DFT results

According to ωB97M-V//r2SCAN+rVV10, the reaction Hf(NEtMe)4 → HfC12H32N4(H)* (in which the surface's O-H bond parts, with what it took from the surface in brackets; Hf(NEtMe)4 = tetrakis(ethylmethylamido)hafnium) on amorphous HfO2 with 6.7 OH per 100 Å² of surface (cell footprint 1.19 nm²) (remark: not checked against measurements; one patch of a glass that a learned potential made) has an energy of the adsorbed products relative to the separated reactants of -3.07 eV.